First-principles data

When Ni4Pt4Cu (I4/mmm, #139) is calculated with PBEsol+DMFT, the calculated bandgap is 0.0 eV.

When Cs4RbAuO2Te (P4/mmm, #123) (using the Cs4RbAuO2Se cell parameters) is calculated with HSE06, the calculated bandgap is 2.3 eV.

When Ti3Co2PtSi3 (Cm, #8) (+1% [001] uniaxial strain) is calculated with EV93, the calculated bandgap is 0.0 eV.

When ordered Ga0.625Al0.375As (Cm, #8) is calculated with PBE0@PBE, the calculated bandgap is 2.2 eV.

When UPTe (P4/nmm, #129) is calculated with HSE06 (remark: doubtful: it relaxed to a cell whose proportions differ from the given one's by over 8%), the calculated bandgap is 0.0 eV.

We ran HSE06 on MnGa2Al6 (P-62m, #189) (uniaxial [0001] strain of +2%, laterally clamped) and found that its calculated bandgap is 0.0 eV.

When TaNb2Mo8 (C2/m, #12) (+2% biaxial strain in (001), no Poisson relaxation) is calculated with HSE06, the calculated bandgap is 0.0 eV.

We ran r²SCAN on CoCuInSb (P2/m, #10) (uniaxial [010] strain of +1.6%, laterally clamped) and found that its calculated bandgap is 0.0 eV.

When Hf6Zn4InPb (I4/mmm, #139) (+2% (001) biaxial strain) is calculated with HSEsol, the calculated bandgap is 0.0 eV.

When Pd2AsTe (P-6m2, #187) is calculated with BLYP, the calculated bandgap is 0.0 eV.

We ran HSE12s on Cr2Pd3Pt5 (Pm, #6) (ferromagnetic configuration) (remark: doubtful: the cell isn't fully relaxed) and found that its calculated bandgap is 0.0 eV.

When La2Y2PtCu3 (Cm) is calculated with BEEF-vdW, the calculated bandgap is 0.0 eV.

We ran LDA on Ag3SeH (Pm-3m, #221) and found that its calculated bandgap is 0.0 eV.

We ran LMBJ on CsYCdCl6 (P312, #149) (using the CsScCdCl6 cell parameters) and found that its calculated bandgap is 6.1 eV.

When LaNb2Si2C (P4/mmm) is calculated with HSE06, the calculated bandgap is 0.0 eV.

We ran HSE06@PBE on BaAl2ZrO6 (P21/c) (+2.4% biaxial strain in the (001) plane) and found that its calculated bandgap is 5.7 eV.

We ran r²SCAN on CaZrPI (R3m, #160) and found that its calculated bandgap is 0.0 eV.

We ran PBEsol0 on CsK2TlCl4 (P2/m, #10) (+1.5% (010) biaxial strain) and found that its calculated bandgap is 5.6 eV.

When rhodochrosite (manganese carbonate) (+2% [0001] uniaxial strain) is calculated with HSE06, the calculated bandgap is 5.4 eV.

We ran PBEsol on Mg2Cd2ZnS5 (P1, #1) (P1 atomic arrangement with 55% mixed pairs) and found that its calculated bandgap is 2.0 eV.

When WNb2S3Se3 (P3m1, #156) is calculated with r²SCAN+rVV10, the calculated bandgap is 0.0 eV.

When ScAu (Pm-3m, #221) is calculated with r²SCAN, the calculated bandgap is 0.0 eV. When ScAu (Pm-3m) is measured, the band gap is 0 eV (CsCl type, a metal, no gap).

We ran r²SCAN+D3(BJ) on C2H6Zn (P21/c) and found that its calculated bandgap is 4.7 eV.

We ran HSEsol on Ag8In3Sb (R3m, #160) and found that its calculated bandgap is 0.0 eV.